Within GGA-PBEsol, β-germanium(IV) nitride (P63/m, No. 176) is found to have a volume of 12.6 Å³ per atom.
Li2AuP (P63/mmc, No. 194) was studied in r2SCAN+SOC, where its volume equals 15.2 Å³ per atom.
Within GGA-PBEsol, OsRuB4 (Pmm2, No. 25) is found to have a volume of 8.9 Å³ per atom.
Ge3C (P3m1) was studied in PET-OMAD-S (machine-learned potential), where its volume equals 16.8 Å³ per atom.
MgZn3O4 (Pm-3m, No. 221) was studied in GGA-PBEsol, where its volume equals 9.6 Å³ per atom.
Al5InAs4Sb2 (C222) was studied in GGA-PBEsol, where its volume equals 25.8 Å³ per atom.
Within LDA, VS2 (vanadium disulfide) (P-3m1, No. 164) is found to have a volume of 15.4 Å³ per atom.
W3Ge2Si4 (Fmm2, No. 42) was studied in GGA-PBE, where its volume equals 14.3 Å³ per atom.
Within GGA-PBEsol, Ni2CuIn (P-6m2, No. 187) is found to have a volume of 14.7 Å³ per atom.
Ga2NAs (P3m1, No. 156) was studied in GGA-PBEsol, where its volume equals 16.7 Å³ per atom.
Within GGA-PBE, PtNiSi2 (Pmc21, No. 26) is found to have a volume of 13.8 Å³ per atom.
ZnCd3Se2STe (Pm, No. 6) was studied in r²SCAN, where its volume equals 27.7 Å³ per atom.